amorphous InGaZnO4 of low density (5.53 g/cm³), O atom (bonded to 1 In and 2 Ga; to 1 In, 2 Ga and 1 Zn without the defect; 3.42 Å from the defect) at an O vacancy (charge 0; the missing O was bonded to 2 In and 1 Ga; nearest metals Ga at 1.2 Å, In at 1.8 Å, In at 2.6 Å, Ga at 3.3 Å and Zn at 3.6 Å) | HSE06 on r2SCAN geometries (remark: such values missed their lab check; a learned potential made the glass) | ¹⁷O quadrupole coupling C_Q (eQV_zz/h) 6.14 MHz